Computed values

amorphous HfO₂ on an amorphous In₃GaZn₂O₈ substrate, O atom (bonded to 3 Ga at 1.87 to 2.00 Å and 1 Zn at 2.29 Å; 2.5 Å from the defect's centre; 4.9 Å into the amorphous In3GaZn2O8 from the interface) at an O vacancy with added F (charge +1; 2.8 Å into the amorphous In3GaZn2O8 from the interface) in a stack | HSE06 (remark: one small model of the interface) | IAO atomic charge of oxygen in the electronic ground state -0.80 e
C-type Sc₂O₃, Hᵢ diffusion, path: the lowest for long-range travel, charge -1 | HSE06 (remark: not checked against measurements) | E_mig 1.54 eV
AlI3 adsorbed on Al/Sc-terminated Al3Sc(111) precovered with 7.7 Br per nm², 1.16 nm² cell | r2SCAN+rVV10//rev-vdW-DF2 (remark: the same calculation in rev-vdW-DF2 missed its lab check on clean surfaces) | ΔE_ads (negative for stable adsorption) -0.75 eV
MgO [Fm-3m], N on O's site, net spin 1 μB at charge +4 and 0 μB at charge +3 | HSE06 (remark: it has rearranged away from the named sites; an unsure charge correction) | (+4/+3) thermodynamic transition level above the valence band edge 0.22 eV | (+4/+3) thermodynamic transition level below the conduction band edge 6.32 eV
bilayer of GaSe-type GaInSe2 (Se-Ga-In-Se from the bottom) in AbbA CaaC stacking, sites lettered from the bottom, anions in capitals | LDA (remark: not checked against measurements) | E − E(AbbA BccB) 5.25 meV per unit cell | interlayer gap Δz between the interfacial atomic planes 2.994 Å | electrostatic potential of the top vacuum region relative to the bottom one -430.6 mV | interlayer shear mode of rigid layers 13.4 cm^-1 | rigid-layer breathing mode frequency 24.5 cm^-1
reaction Ru(C6H6)(tmm)* → Ru(tmm)* + C6H6* on Ru(0001) precovered with 10.1 H per nm², 1.59 nm² cell, tmm: trimethylenemethane | harmonic transition-state theory on optB88-vdW//rev-vdW-DF2 (remark: the same calculation in rev-vdW-DF2 missed its lab check on clean surfaces' barriers; the search may have missed a lower arrangement of the layer; DFT didn't follow the whole path; may be too fast, as any rise to the separated fragments isn't counted) | log10(kf/s⁻¹) at 200 °C 2.5 | log10(kf/s⁻¹) at 300 °C 4.3 | log10(kf/s⁻¹) at 400 °C 5.5
amorphous In-Ga-Zn-O (In:Ga:Zn = 1:2:1), O atom (bonded to 1 In and 2 Ga; 3.89 Å from the defect) at interstitial H (charge +1; as a hydroxyl; nearest metals Zn at 2.2 Å, Zn at 2.6 Å, Ga at 2.7 Å, Ga at 2.8 Å and In at 2.9 Å) | LAK on r2SCAN geometries (remark: such values missed their lab check; a learned potential made the glass) | ¹⁷O quadrupole coupling constant (C_Q) 5.59 MHz
gas-phase ligand exchange Co(Me-amd)2 + Al(CH3)3 → Co(Me-amd)(CH3) + Al(Me-amd)(CH3)2, Me-amd: N,N'-dimethylacetamidinate | PBE0-D3(BJ)//ωB97X-D3(BJ) (remark: not checked against measurements) | ΔH≠ at T = 298 K, quartet spin surface, step 1 of 2, relative to separated reactants -102.8 kJ/mol
Sr/Nb co-substituted HfO₂ (monoclinic, P21/c) with cation fractions of 6.25% and 12.5%, respectively, stress-free, one quasi-random Hf26Nb4Sr2O64 cell | r2SCAN (remark: not checked against measurements) | ⟨ε∞⟩ 4.71
the transition state of the gas-phase ligand exchange RuCl4 + Si2H6 → RuHCl3 + SiH3SiH2Cl, singlet path | ωB97X-V | breaking Ru–Cl bond length 2.25 Å | MBO of the breaking Ru–Cl bond 0.82 | breaking Si–H bond length 1.73 Å | MBO of the breaking Si–H bond 0.34 | d(Ru–H) of the forming bond 1.65 Å | Mayer bond index for the forming Ru-H bond 0.52
aqueous conversion of [Ga(C8H4O4)(H2O)4]⁺ (octahedral, singlet, ligand bound by 2 carboxyl O) to [Ga(C8H5O4)(OH)(H2O)4]⁺ (octahedral, singlet, ligand bound by 1 carboxyl O, protonated at carboxyl O), balanced by liquid water; ligand, in any protonation state: phthalate | ωB97M-V/SMD//B3LYP-D4 with 12 explicit outer waters and a learned potential's vibrations (remark: not checked against measurements; unsure by about 10 kJ/mol) | standard Gibbs energy difference (products − reactants) at 25 °C 4.0 kJ/mol
Al(N(CH3)2)3 adsorbed on Al-terminated RuAl(100) precovered with 2.5 (Cp) per nm², 1.61 nm² cell | r2SCAN+rVV10//rev-vdW-DF2 (remark: the same calculation in rev-vdW-DF2 missed its lab check on clean surfaces) | ΔE_ads (negative for stable adsorption) -1.02 eV | shift in adsorption energy vs. the clean surface (positive if weaker) 2.10 eV
Zn interstitial in amorphous SiBCN with an H content of 8%, charge 0, mean over cells | HSE06 on r2SCAN geometries (remark: not checked against measurements; the glass is a bond-switching model; the guest binds to a flaw of the glass in some cells) | diffusion barrier for 10 Å of travel starting at the global-minimum site 3.33 eV
CH3C(C)NC adsorbed on Al/Co-terminated CoAl(110) precovered with 3.3 AlCl per nm², 0.91 nm² cell | r2SCAN+rVV10//rev-vdW-DF2 (remark: the same calculation in rev-vdW-DF2 missed its lab check on clean surfaces; the energy of spin polarization is rev-vdW-DF2's; the program warned about an electronic state; the slab's lower magnetic state isn't used) | shift in adsorption energy vs. the clean surface (positive if weaker) -0.30 eV
amorphous In-Ga-Zn-O (In:Ga:Zn = 1:3:2), Zn atom (bonded to 4 O; 3.86 Å from the defect) at an O vacancy holding one H (charge +1; as H on metal; the missing O was bonded to 2 Ga and 2 Zn; nearest metals Zn at 1.7 Å, Ga at 1.9 Å, Ga at 2.3 Å, Zn at 2.4 Å and Ga at 3.4 Å) | HSE06 on r2SCAN geometries (remark: such values missed their lab check; a learned potential made the glass) | C_Q(⁶⁷Zn) 37.5 MHz
(010) β-Ga₂O₃ hydroxylated to 5.8 bridging and 5.8 terminal OH/nm², surface O atom (bonded to 2 Ga, and to Al of the adsorbate; 1.8 Å below the adsorbate-free surface's top heavy atom) beside the adsorbed product of the step O-H* + AlMe3 → O-AlMe2* + CH4, coverage 0.73 per nm² | HSE06 ΔSCF on r2SCAN+rVV10 geometries (remark: its lab check passed, but had no case like this; the product may have lower forms) | O 1s binding energy (referenced to the vacuum level of the adsorbate-free surface, calibrated to one measured line) 535.36 eV | ΔBE(O 1s) vs. the substrate peak -0.39 eV
magnesium zinc selenide (MgZn₃Se₄) [P4̄3m], Ni interstitial defect, an ordered alloy, with the pure elements as reservoirs | rev-vdW-DF2 with HSE06 band edges (remark: a lower state may be missing; not checked against measurements) | defect formation energy E^f for a mid-gap Fermi level 1.79 eV | stable charge state q at midgap EF 0.00 e
amorphous In-Ga-Zn oxide (In:Ga:Zn = 2:1:3), O atom (bonded to 1 In, 1 Ga and 1 Zn; 3.98 Å from the defect) at interstitial H (charge +1; as a hydroxyl; nearest metals Zn at 2.4 Å, In at 2.7 Å, In at 2.7 Å, Zn at 2.9 Å and Zn at 3.0 Å) | r2SCAN (remark: such values missed their lab check; a learned potential made the glass) | ¹⁷O quadrupole coupling constant (C_Q) 4.66 MHz | EFG asymmetry parameter η 0.40
gaseous MoCl2(NCMe)2, name: bis(acetonitrile)dichloromolybdenum | ωB97M-V//ωB97X-D3(BJ) (remark: not checked against measurements) | vertical detachment energy (VDE) of the structurally rearranged anion 3.12 eV
Pt2Al3 [P-3m1] | PBEsol + non-self-consistent spin-orbit coupling on rescaled r2SCAN geometries (remark: not checked against measurements) | bulk ballistic G/A along [21̄1̄0] (T = 300 K) 0.478 ×10¹⁵ S/m²
bare Al(111), O atom (in C4H10AlO; bonded to C and Al, and to Al of the surface) of the adsorbed product of the step AlMe2(OiPr) → AlMe(OiPr)* + Me*, coverage 0.91 per nm² | r2SCAN on r2SCAN+rVV10 geometries (remark: the product may have lower forms) | O Bader charge (ground state) -1.50 e | final-state Bader charge of O, including the core-hole charge -0.90 e | Bader electron gain ΔN of the adsorbate in response to core ionization (overestimates the transferred charge) 1.00
the aqueous oxidation of the Si-Ge bond of SiH(OH)2-GeH3 (a cluster model of SiGe) by ClO⁻, 3 further explicit waters, etchant at 1 mol/L, multistep oxidation | r2SCAN-D4/SMD//B3LYP-D4 (remark: this method missed its lab check; only the oxidant's O transfer was searched, and its Cl transfer may be much faster; ωB97M-V's barriers for Ge and SiGe are far above those from measured etch rates) | Gibbs energy of activation at 25 °C taken as the largest increase from the reactants or any preceding minimum 29.7 kJ/mol | log10 k (Eyring, per bond, k in s⁻¹, 25 °C, 1 M etchant) 7.6
Ti substituting for Al at the Σ5 (210)[001] symmetric tilt grain boundary in CsCl-type NiAl, one solute atom per 0.73 nm² | RPBE (remark: not checked against measurements) | Rice-Wang ΔW_sep per solute, most favorable free-surface site on either side of the fracture (< 0 embrittling) 0.44 eV
sapphire (Al₂O₃), defect pair of Al-site C and Al-site Zn, in its lowest form at each charge | r2SCAN (remark: not checked against measurements) | V_rel (q = 0) 6.2 Å^3 | dE_f/dε for biaxial strain in the (001) plane, tension positive, q = 0 -67 meV/% | rate of change of the formation energy with uniaxial-stress tensile strain along [100], q = 0, lowest value over orientations -40 meV/% | maximum ∂E_form/∂ε over orientations, uniaxial tension along [100] with lateral relaxation, charge state 0 -12 meV/%